DFT results

monoclinic In₆PAs₅ (Pm), +3% shear strain between [001] and [100]
functional: GFN1-xTB (tight binding)
total energy per atom referenced to zero strain: 0.971 meV/atom
shearing stress: 0.380 GPa

trigonal Pb₂Si₃C₃Sn₂ (P3m1)
functional: optB88-vdW
N(E) within ~0.2 eV of EF: 0.359 states/eV per atom

monoclinic Cd₃ZnSe₄ (Pm), at 2 GPa
functional: PBEsol
maximum distance from Zn to its first-shell neighbors: 2.465 angstrom
volumetric strain: -3.330 %

hexagonal PdSi (P6₃/mmc)
functional: PW91
E_f: -0.3 eV per atom
experiment: PdSi (Pnma): formation enthalpy -54 kJ/mol